| formula | symmetry | method | remark | magnetic moment per atom [Bohr magnetons per atom] |
|---|---|---|---|---|
| GaTi2N MAX phase | - | PBE | - | 0.00 |
| SrSc2O4 (strontium scandate) | Cmcm | r2SCAN | - | 0.00 |
| vacancy-ordered double perovskite rubidium hexachlorozirconate | - | r2SCAN | - | 0.00 |
| VNbF6 | P1 | r2SCAN+U | - | 0.50 |
| Re2SrSi2 | I4/mmm | r2SCAN | - | 0.00 |
| NaCoPt2O6 | R3 | r2SCAN | - | 0.00 |
| Re3As7 | Im-3m | r2SCAN | - | 0.00 |
| CaKH3 | Pnma | PBE | - | 0.00 |
| Mo3SeS3 | R-3 | r2SCAN+rVV10 | - | 0.00 |
| YCu3Al4O12 | Im-3 | r2SCAN | - | 0.00 |
| SnSrN2 | Pna21 | r2SCAN | - | 0.00 |
| Ba3SiO5 (tribarium silicate) | I4/mcm | PBE | - | 0.00 |
| Hf3O2Se2S2 | P-3m1 | r2SCAN+rVV10 | - | 0.00 |
| Ni2Sr3O6 | C2/m | r2SCAN+U | the magnetic order is undecided | 0.18 |
| Au3Lu2Ca | P-3m1 | r2SCAN | - | 0.00 |
| HoErN2 | R-3m | r2SCAN+rVV10 | 4f moments left out | 0.00 |
| AgNa2As | Cmcm | PBE | - | 0.00 |
| CrFeB2 | I41md | r2SCAN | - | 0.00 |
| Co2Ni5Si | I4/mmm | r2SCAN | the magnetic order is undecided | 0.73 |
| HgWO4 (mercury tungstate) | Pnc2 | r2SCANh | - | 0.00 |
| Al8SmSr | P4/mmm | r2SCAN | 4f moments left out | 0.00 |
| LiSiN | P63mc | r2SCAN+rVV10 | - | 0.00 |
| CoK4O2I | Immm | r2SCAN | - | 0.00 |
| PtRh2 | P63/mcm | PBEsol | - | 0.00 |